Simulation summary

HSE06@PBE run on RbLiF2 in C2/c, (001) face, 11.6 Å film finished: ionization energy = 7.82 eV
DFT (PBEsol) run on Ga3P2As in I-4m2, (100) surface, 7.8 Å film finished: ionization energy = 5.17 eV
r2SCAN+rVV10 run on In3AlGaP5 in Cm, (010) surface, 4.0 Å film finished: ionization energy = 5.79 eV
DFT (PBEsol) run on Ga2O3 (gallium sesquioxide), (0001) film, about 9 Å thick finished: ionization energy = 6.95 eV
DFT (r2SCAN) run on MgZnO2 in P3m1, (11-20) face, 8.2 Å film finished: ionization energy = 5.83 eV
HSE06@PBE run on r-BN in R3m, sheet, 1 layer finished: ionization energy = 6.64 eV
PBE+D3(BJ) run on InGa2Al2Sb5 in R3m, (11-20) face, 8.8 Å film finished: ionization energy = 4.65 eV
DFT (PBE) run on HgInAlO4 in R3m, (11-20) face, 5.0 Å film finished: ionization energy = 6.74 eV